Crystal, Space group, System, Method, Result
BaSrHgP2, P3m1, -, PET-OMAD-S (machine-learned potential), V/N 28.0 Å^3/atom
Nb2CO, R-3m, +2% uniaxial strain along [1-100], DFT-PBEsol, electronic DOS in a window of about ±0.2 eV centered on the Fermi energy 0.305 states/eV per atom; average band velocity magnitude at EF 7.079 10⁵ m/s; elastic strain energy 4.009 meV/atom; uniaxial stress (tension positive) 5.643 GPa
MgZnGa4O8, F-43m, -, DFT (LDA), electron band mass 0.24 m₀
ZrSeTe, -, "sheet, +1.6% uniaxial strain in its plane, at right angles to a shortest lattice vector", PET-OMat-S (machine-learned potential), elastic strain energy 1.514 meV/atom; 2D uniaxial stress σ (positive in tension) 0.692 N/m